Computed values

We ran r²SCAN on tetragonal BaAg<sub>6</sub>Ga<sub>2</sub> [P4/mmm, #123] and found that its density is 8.20 g/cm³, its energy above competing phases is 36 meV/atom, its cohesive energy is 2.93 eV/atom and its states at Fermi level is 0.38 per eV per atom.
We ran r2SCAN+rVV10 on tetragonal YZr<sub>4</sub>N<sub>4</sub> [I4/m, #87] and found that its density is 6.76 g/cm³, its energy above competing phases is 37 meV/atom, its cohesive energy is 7.08 eV/atom and its states at Fermi level is 0.33 per eV per atom.